{"compound": "amorphous In-Zn mixed oxide with a molar In-to-Zn ratio of 1:3", "system": "Zn atom (bonded to 4 O; to 5 O without the defect; 3.90 Å from the defect) at interstitial H (charge -1; as a hydroxyl; nearest metals In at 2.4 Å, In at 2.5 Å, Zn at 2.6 Å, Zn at 2.8 Å and In at 3.0 Å)", "method": "DFT-r2SCAN", "remark": "such values missed their lab check; a learned potential made the glass; it may ionize in a larger cell; metals trap two of the electrons, and in HSE06 such forms are almost never as stable as charge +1", "⁶⁷Zn quadrupolar coupling constant C_Q [MHz]": 30.9, "electric field gradient asymmetry parameter": 0.27}
{"compound": "amorphous Ga-Zn mixed oxide with a molar Ga-to-Zn ratio of 1:1", "system": "Zn atom (bonded to 4 O; 3.99 Å from the defect) at an O vacancy (charge +2; the missing O was bonded to 2 Ga and 1 Zn; nearest metals Ga at 1.9 Å, Zn at 2.0 Å, Ga at 2.7 Å, Ga at 3.3 Å and Zn at 3.4 Å)", "method": "LAK on r2SCAN geometries", "remark": "such values missed their lab check; a learned potential made the glass", "⁶⁷Zn quadrupolar coupling constant C_Q [MHz]": -26.4}
{"compound": "a-In–Ga–Zn–O with cation ratio In:Ga:Zn = 5:1:3", "system": "Zn atom (bonded to 4 O at 1.92 to 2.04 Å) (the highest in coupling of 3 such), undefected host, quenched structure no. 5", "method": "HSE06 on r2SCAN geometries", "remark": "such values missed their lab check; a learned potential made the glass", "⁶⁷Zn quadrupolar coupling constant C_Q [MHz]": 33.3}
{"compound": "a-In–Ga–Zn–O with cation ratio In:Ga:Zn = 10:1:1", "system": "Zn atom (bonded to 5 O at 2.01 to 2.44 Å), undefected host, quenched structure no. 6", "method": "HSE06 on r2SCAN geometries", "remark": "such values missed their lab check; a learned potential made the glass", "⁶⁷Zn quadrupolar coupling constant C_Q [MHz]": -16.7}
{"compound": "a-In–Ga–Zn–O with cation ratio In:Ga:Zn = 5:1:6", "system": "Zn atom (bonded to 4 O at 1.95 to 2.02 Å), undefected host, quenched structure no. 7", "method": "HSE06 on r2SCAN geometries", "remark": "such values missed their lab check; a learned potential made the glass", "⁶⁷Zn quadrupolar coupling constant C_Q [MHz]": -14.3}
{"compound": "melt-quenched amorphous InGaZnO₄ (quench rate 3 K/ps)", "system": "Zn atom (bonded to 4 O; 3.70 Å from the defect) at an O vacancy (charge +2; the missing O was bonded to 2 In, 1 Ga and 1 Zn; nearest metals Zn at 2.3 Å, Ga at 2.3 Å, In at 2.4 Å, In at 2.4 Å and Zn at 3.7 Å)", "method": "LAK on r2SCAN geometries", "remark": "such values missed their lab check; a learned potential made the glass", "⁶⁷Zn quadrupolar coupling constant C_Q [MHz]": 29.1}
{"compound": "a-In–Ga–Zn–O with cation ratio In:Ga:Zn = 2:1:2", "system": "Zn atom (neighbours O at 1.95, 1.97, 2.03 and 2.07 Å; nearest metal Zn at 2.88 Å; 2.66 Å from the defect) at interstitial H (charge +1; as a hydroxyl; nearest metals In at 2.6 Å, Zn at 2.7 Å, In at 2.7 Å, Ga at 2.7 Å and In at 3.0 Å)", "method": "DFT-r2SCAN", "remark": "such values missed their lab check; a learned potential made the glass", "⁶⁷Zn quadrupolar coupling constant C_Q [MHz]": 30.9, "electric field gradient asymmetry parameter": 0.64}
{"compound": "amorphous In-Zn mixed oxide with a molar In-to-Zn ratio of 5:1", "system": "Zn atom (bonded to 4 O; 3.74 Å from the defect) at an O vacancy (charge 0; the missing O was bonded to 3 In; nearest metals In at 1.6 Å, In at 1.9 Å, In at 2.1 Å, In at 3.6 Å and In at 3.6 Å)", "method": "LAK on r2SCAN geometries", "remark": "such values missed their lab check; a learned potential made the glass", "⁶⁷Zn quadrupolar coupling constant C_Q [MHz]": -25.4}
{"compound": "amorphous In-Zn mixed oxide with a molar In-to-Zn ratio of 1:2", "system": "Zn atom (bonded to 4 O; to 5 O without the defect; 2.43 Å from the defect) at an O vacancy with one H 2.4 Å away (charge -1; as H on metal; the missing O was bonded to 2 In and 2 Zn; the metals nearest to the vacant site are In at 1.8 Å, Zn at 2.2 Å, In at 2.4 Å, Zn at 2.4 Å and Zn at 3.5 Å)", "method": "HSE06 on r2SCAN geometries", "remark": "such values missed their lab check; a learned potential made the glass; it may ionize in a larger cell; metals trap two of the electrons, and in HSE06 such forms are almost never as stable as charge +1", "⁶⁷Zn quadrupolar coupling constant C_Q [MHz]": -27.2}
{"compound": "amorphous In-Zn mixed oxide with a molar In-to-Zn ratio of 1:1", "system": "Zn atom (bonded to 4 O; 3.73 Å from the defect) at interstitial H (charge -1; as H on metal; nearest metals Zn at 1.6 Å, Zn at 1.6 Å, In at 2.9 Å, In at 2.9 Å and In at 3.2 Å)", "method": "LAK on r2SCAN geometries", "remark": "such values missed their lab check; a learned potential made the glass; usually not the lowest form at this charge; includes a lasting rearrangement of the glass", "⁶⁷Zn quadrupolar coupling constant C_Q [MHz]": 11.3}
{"compound": "a-In–Ga–Zn–O with cation ratio In:Ga:Zn = 3:1:2", "system": "Zn atom (neighbours O at 2.00, 2.03, 2.07, 2.08 and 2.08 Å; nearest metal Zn at 2.95 Å; 2.66 Å from the defect) at interstitial H (charge +1; as a hydroxyl; nearest metals Zn at 2.4 Å, Zn at 2.5 Å, Zn at 2.7 Å, Zn at 2.8 Å and Ga at 3.1 Å)", "method": "DFT-r2SCAN", "remark": "such values missed their lab check; a learned potential made the glass", "⁶⁷Zn quadrupolar coupling constant C_Q [MHz]": -16.8, "electric field gradient asymmetry parameter": 0.68}
{"compound": "a-In–Ga–Zn–O with cation ratio In:Ga:Zn = 4:1:1", "system": "Zn atom (bonded to 4 O; 2.54 Å from the defect) at an O vacancy with one H 3.6 Å away (charge -1; as H on metal; the missing O was bonded to 2 In, 1 Ga and 1 Zn; the metals nearest to the vacant site are Zn at 1.8 Å, In at 1.8 Å, Zn at 2.5 Å, In at 2.7 Å and In at 3.5 Å)", "method": "HSE06 on r2SCAN geometries", "remark": "such values missed their lab check; a learned potential made the glass; it may ionize in a larger cell; metals trap two of the electrons, and in HSE06 such forms are almost never as stable as charge +1", "⁶⁷Zn quadrupolar coupling constant C_Q [MHz]": 43.8}
{"compound": "amorphous In-Zn mixed oxide with a molar In-to-Zn ratio of 1:5", "system": "Zn atom (neighbours O at 1.90, 1.90 and 1.91 Å; nearest metal Zn at 2.74 Å; 2.08 Å from the defect) at an O vacancy (charge +2; the missing O was bonded to 4 Zn; nearest metals Zn at 2.0 Å, Zn at 2.1 Å, Zn at 2.3 Å, Zn at 2.5 Å and Zn at 3.3 Å)", "method": "HSE06 on r2SCAN geometries", "remark": "such values missed their lab check; a learned potential made the glass; includes a lasting rearrangement of the glass", "⁶⁷Zn quadrupolar coupling constant C_Q [MHz]": 52.8, "electric field gradient asymmetry parameter": 0.07}
{"compound": "amorphous Ga-Zn mixed oxide with a molar Ga-to-Zn ratio of 1:5", "system": "Zn atom (bonded to 4 O; 3.23 Å from the defect) at an O vacancy (charge 0; the missing O was bonded to 1 Ga and 2 Zn; nearest metals Ga at 1.5 Å, Zn at 1.5 Å, Zn at 2.2 Å, Zn at 3.2 Å and Zn at 3.6 Å)", "method": "LAK on r2SCAN geometries", "remark": "such values missed their lab check; a learned potential made the glass", "⁶⁷Zn quadrupolar coupling constant C_Q [MHz]": -24.2}
{"compound": "a-In–Ga–Zn–O with cation ratio In:Ga:Zn = 2:1:3", "system": "Zn atom (bonded to 5 O at 1.95 to 2.14 Å), undefected host, quenched structure no. 6", "method": "HSE06 on r2SCAN geometries", "remark": "such values missed their lab check; a learned potential made the glass", "⁶⁷Zn quadrupolar coupling constant C_Q [MHz]": 10.2}
{"compound": "a-In–Ga–Zn–O with cation ratio In:Ga:Zn = 1:3:6", "system": "Zn atom (bonded to 5 O at 2.03 to 2.24 Å), undefected host, quenched structure no. 7", "method": "HSE06 on r2SCAN geometries", "remark": "such values missed their lab check; a learned potential made the glass", "⁶⁷Zn quadrupolar coupling constant C_Q [MHz]": 17.8}
{"compound": "amorphous In-Zn mixed oxide with a molar In-to-Zn ratio of 2:1", "system": "Zn atom (bonded to 4 O; 3.81 Å from the defect) at an O vacancy (charge +2; the missing O was bonded to 3 In and 1 Zn; nearest metals In at 2.0 Å, Zn at 2.4 Å, In at 2.5 Å, In at 2.6 Å and Zn at 3.2 Å)", "method": "HSE06 on r2SCAN geometries", "remark": "such values missed their lab check; a learned potential made the glass", "⁶⁷Zn quadrupolar coupling constant C_Q [MHz]": -21.8}
{"compound": "a-In–Ga–Zn–O with cation ratio In:Ga:Zn = 1:3:2", "system": "Zn atom (bonded to 4 O at 1.94 to 2.15 Å), undefected host, quenched structure no. 8", "method": "DFT-r2SCAN", "remark": "such values missed their lab check; a learned potential made the glass", "⁶⁷Zn quadrupolar coupling constant C_Q [MHz]": 23.3, "electric field gradient asymmetry parameter": 0.32}
{"compound": "a-In–Ga–Zn–O with cation ratio In:Ga:Zn = 3:2:1", "system": "Zn atom (bonded to 5 O; 3.80 Å from the defect) at an O vacancy with one H 2.8 Å away (charge -1; as H on metal; the missing O was bonded to 4 In; the metals nearest to the vacant site are In at 1.7 Å, In at 2.0 Å, In at 2.2 Å, In at 2.4 Å and Ga at 3.4 Å)", "method": "LAK on r2SCAN geometries", "remark": "such values missed their lab check; a learned potential made the glass; it may ionize in a larger cell; metals trap two of the electrons, and in HSE06 such forms are almost never as stable as charge +1", "⁶⁷Zn quadrupolar coupling constant C_Q [MHz]": 16.2}
{"compound": "a-In–Ga–Zn–O with cation ratio In:Ga:Zn = 1:1:2", "system": "Zn atom (bonded to 3 O and 1 H; to 4 O without the defect; 1.87 Å from the defect) at an O vacancy holding one H (charge +1; as H on metal; the missing O was bonded to 2 Ga and 1 Zn; nearest metals Ga at 1.7 Å, Zn at 2.1 Å, Ga at 2.4 Å, Zn at 3.5 Å and Zn at 3.6 Å)", "method": "LAK on r2SCAN geometries", "remark": "such values missed their lab check; a learned potential made the glass", "⁶⁷Zn quadrupolar coupling constant C_Q [MHz]": 22.1}
{"compound": "a-In–Ga–Zn–O with cation ratio In:Ga:Zn = 3:1:1", "system": "Zn atom (bonded to 4 O; to 5 O without the defect; 3.97 Å from the defect) at an O vacancy holding two H (charge +2; as one H on metal and a hydroxyl; the missing O was bonded to 2 In and 1 Ga; nearest metals Ga at 1.7 Å, In at 2.3 Å, In at 2.9 Å, In at 3.3 Å and Zn at 3.4 Å)", "method": "LAK on r2SCAN geometries", "remark": "such values missed their lab check; a learned potential made the glass; includes a lasting rearrangement of the glass", "⁶⁷Zn quadrupolar coupling constant C_Q [MHz]": -22.1}
{"compound": "a-In–Ga–Zn–O with cation ratio In:Ga:Zn = 1:2:1", "system": "Zn atom (bonded to 5 O; to 4 O without the defect; 3.82 Å from the defect) at an O vacancy holding two H (charge 0; as two H on metals; the missing O was bonded to 2 In, 1 Ga and 1 Zn; nearest metals Zn at 2.1 Å, In at 2.2 Å, Ga at 2.3 Å, In at 2.4 Å and In at 3.3 Å)", "method": "DFT-r2SCAN", "remark": "such values missed their lab check; a learned potential made the glass", "⁶⁷Zn quadrupolar coupling constant C_Q [MHz]": -23.9, "electric field gradient asymmetry parameter": 0.44}
{"compound": "amorphous Ga-Zn mixed oxide with a molar Ga-to-Zn ratio of 1:2", "system": "Zn atom (bonded to 3 O; to 4 O without the defect; 2.41 Å from the defect) at an O vacancy (charge +2; the missing O was bonded to 1 Ga and 2 Zn; nearest metals Zn at 2.4 Å, Ga at 2.4 Å, Zn at 3.0 Å, Zn at 3.2 Å and Zn at 3.5 Å)", "method": "HSE06 on r2SCAN geometries", "remark": "such values missed their lab check; a learned potential made the glass", "⁶⁷Zn quadrupolar coupling constant C_Q [MHz]": 58.1}
{"compound": "amorphous In-Ga-Zn oxide (In:Ga:Zn = 1:4:1)", "system": "Zn atom (neighbours O at 1.96, 2.04, 2.04, 2.07 and 2.25 Å; nearest metal Ga at 3.03 Å; 3.2 Å from the defect) at an O vacancy (charge +2; the missing O was bonded to 1 In, 2 Ga and 1 Zn; nearest metals In at 2.4 Å, Ga at 2.5 Å, Zn at 2.7 Å, Ga at 2.8 Å and Zn at 3.2 Å)", "method": "DFT-r2SCAN", "remark": "such values missed their lab check; a learned potential made the glass; includes a lasting rearrangement of the glass", "⁶⁷Zn quadrupolar coupling constant C_Q [MHz]": -10.9, "electric field gradient asymmetry parameter": 0.47}